| formula | case | theory | remark | mean bond length ⟨Cu–F⟩ [angstrom] | hydrogen-bond number NHB (donor: solute, acceptor: outer waters) | total number of HBs accepted from the outer solvating waters |
|---|---|---|---|---|---|---|
| aqueous [CuF3]²⁻ | T-shaped, singlet | B3LYP-D4/C-PCM with 12 explicit outer waters | a species may have a lower form | 2.039 | 0.00 | 9 |